Calculated properties

CoFe (P-6m2), Al substituting for Fe, 1 in 18
functional: DFT (PBEsol)
remark: doubtful: it relaxed to a cell whose proportions differ from the given one's by over 8%
substitution energy: -1.5 eV